First-principles data

The reaction O-H* + HfCl4 → O-HfCl3* + HCl at a full inhibitor layer of dichlorodimethylsilane (bound by SiMe2Cl2 + H* → SiC2H6Cl* + HCl; 3.3 per nm²), less one molecule per cell, on OH-terminated amorphous HfO2 (6.7 OH nm⁻²) (A = 1.19 nm² per cell) was studied in r2SCAN+rVV10 (remark: one patch of a glass that a learned potential made), where its Bader charge of the reacting O atom at the transition state equals -1.30 e, its Bader charge of the reacting H atom at the transition state equals 0.38 e, its Bader charge of the reacting Hf atom at the transition state equals 2.48 e and its Bader charge of the reacting Cl atom at the transition state equals -0.38 e.
Within r2SCAN+rVV10, the reaction [C6H5O3P]H* + MoO2Cl2 → [C6H5O3P]MoO2Cl* + HCl at a full inhibitor layer of phenylphosphonic acid (bound by PhPO3H2 + OH* → PC6H6O3* + H2O; 3.4 per nm²), less one molecule per cell, on amorphous SiO2 with 4.1 OH per nm² (1.45 nm² cell) (remark: one patch of a glass that a learned potential made; the slab has a lower form) is found to have a Bader charge of the reacting O atom at the transition state of -1.45 e, a Bader charge of the reacting H atom at the transition state of 0.58 e, a Bader charge of the reacting Mo atom at the transition state of 2.61 e and a Bader charge of the reacting Cl atom at the transition state of -0.66 e.
Within r2SCAN+rVV10, the reaction O-[C3H9Si]* + InMe3 → O-InMe2* + [C3H9Si]Me (InMe3 = trimethylindium) at a full inhibitor layer of (dimethylamino)trimethylsilane (bound by SiMe3(NMe2) + H* → SiC3H9* + C2H7N; 2.7 per nm²) on OH-terminated amorphous Al2O3 (7.2 OH nm⁻²) (A = 1.11 nm² per cell) (remark: one patch of a glass that a learned potential made; the slab has a lower form) is found to have a Bader charge of the reacting O atom at the transition state of -1.62 e, a Bader charge of the reacting Si atom at the transition state of 2.95 e, a Bader charge of the reacting In atom at the transition state of 1.42 e and a Bader charge of the reacting C atom at the transition state of -0.55 e.
Within r2SCAN+rVV10, the reaction O-H* + SiMe2(NMe2)2 → O-SiMe2(NMe2)* + HNMe2 (SiMe2(NMe2)2 = bis(dimethylamino)dimethylsilane) on OH-terminated wz-CoO(0001), 5.7 bridge-bonded OH per nm², a model for cobalt's native oxide (A = 1.40 nm² per cell) is found to have a Bader charge of the reacting O atom at the transition state of -1.26 e, a Bader charge of the reacting H atom at the transition state of 0.52 e, a Bader charge of the reacting Si atom at the transition state of 3.04 e and a Bader charge of the reacting N atom at the transition state of -1.37 e.